{"formula": "Be4In3AlB4S16", "sg": "P-4", "xc": "DFT-r2SCAN", "shear modulus of elasticity [GPa]": 45, "modulus of elasticity [GPa]": 111}